Calculated properties

Task: estimate the DFT (LDA) result for AlIn3AsP2Sb (No. 46).
Answer: volume 27 Å³ per atom

Task: estimate the DFT (LDA) result for AuCu3-type Sn3Y(111) surface (No. 221) (5.4 Å film).
Answer: calculated band gap 0.0 eV